Ti$_{2}$NbTe$_{4}$ [No. 12], +1.5% isotropic strain within the (001) plane by PBEsol → lattice constant a 14.49 Å, lattice constant b 3.713 Å, lattice constant c 6.923 Å, density 7.062 g/cm³, mean distance to the nearest neighbour 2.749 Å, shortest distance from Nb to its first shell of neighbours 2.755 Å
NbMoGa$_{6}$ [No. 123] by PBEsol → transverse speed of sound in a polycrystal 2.884 km/s, elastic Debye temperature 387.4 K
C$_{12}$H$_{12}$N$_{2}$Te$_{2}$ [No. 2] by rVV10 → hole mass (harmonic mean over directions) 1.103 m_e
CdHg$_{3}$S$_{4}$ [No. 42] by PET-OMAD-S (machine-learned potential) → volume 25.2 Å³/atom
Ta$_{4}$ReTe$_{10}$ [No. 8], -1% isotropic strain within the (001) plane by HISS → calculated band gap 0.00 eV
In$_{5}$BP$_{6}$ [No. 12], at 10 GPa by r2SCAN → density of states within about 0.4 eV of the Fermi level 0.293 states/eV per atom
MoAu$_{5}$ [No. 65] by PBEsol (remark: not the ground state) → lowest optical phonon at the zone centre (negative if imaginary) 70.41 cm⁻¹
Sr$_{4}$Ca$_{4}$Mg$_{3}$Ag [No. 1] by r2SCAN → longest distance from Mg to its first shell of neighbours 3.890 Å